First-principles data

At the r2SCAN ΔSCF on r2SCAN+rVV10 geometries level, a surface Hf atom (bonded to 6 O, and to O of the adsorbate; 1.6 Å below the adsorbate-free surface's top heavy atom) beside the adsorbed product of the step O-Hf(MeCp)2(OMe)* + H2O → O-Hf(MeCp)2(OH)* + MeOH (earlier: Hf(MeCp)2Me(OMe) binds at O-H and loses Me as CH4) on hydroxylated monoclinic HfO2(-111), with 2.3 terminal OH and 2.3 bridging OH per nm² (coverage 0.76 per nm²) (remark: its lab check passed, but had no case like this; its calibration, in a metal, may not carry over; the product may have lower forms; less sure for a transition metal in a compound) shows a Hf 4f7/2 binding energy (referenced to the vacuum level of the adsorbate-free surface, calibrated to one measured line) of 21.48 eV.